Q: What does r2SCAN+rVV10 give for CsYHgSe<sub>3</sub> in Cmcm?
A: The crystal density is 5.90 g/cc, the E<sub>hull</sub> (compound itself excluded from the hull) is -12 meV atom⁻¹ and the E<sub>coh</sub> is 3.78 eV per atom.
Experiment gives CsYHgSe3 (Cmcm) a density of 5.954 g/cm³ (orthorhombic, single crystal, 153 K, calculated from X-ray cell).

Q: What does r²SCAN give for Bi2MgTiO6 in R3?
A: The crystal density is 7.72 g/cc, the E<sub>hull</sub> (compound itself excluded from the hull) is 14 meV atom⁻¹ and the E<sub>coh</sub> is 5.05 eV per atom.